ωB97X-D3(BJ) predicts that the gas-phase abstraction Co(tmeda)Cl2 + H → Co(CH3N(CH2)CH2CH2N(CH3)CH3)Cl2 + H2 (tmeda: tetramethylethylenediamine) (remark: spin-contaminated) has a q_Co (Hirshfeld, product 1) of 0.19 e.